First-principles data

DD-PBE0 on HSE06 geometries gives Os(Si) in 4H-silicon carbide (4H polytype, charge +1, spin 1/2, on the quasi-cubic site of Si, about Cs symmetry, nucleus: C with 3 Si at 1.90 to 1.91 Å and 1 Os at 1.98 Å, 1.98 Å from the atom with the most spin, mean of 3 alike) a ¹³C Fermi contact term a of -10.2 MHz, a b(¹³C) (where A∥ = a + 2b) of 3.81 MHz and a site spin magnetisation (Voronoi-cell integration) of 0.033 electrons.
DD-PBE0 on HSE06 geometries gives S(C) in carbon (C) in Fd3̄m (charge -1, spin 1/2, about C2v symmetry, nucleus: C with 4 C at 1.54 to 1.55 Å, 4.57 Å from the atom with the most spin, mean of 2 alike) (remark: probably depends on the cell's size) a ¹³C Fermi contact term a of 16.3 MHz, a b(¹³C) (where A∥ = a + 2b) of -0.12 MHz and a site spin magnetisation (Voronoi-cell integration) of 0.004 electrons.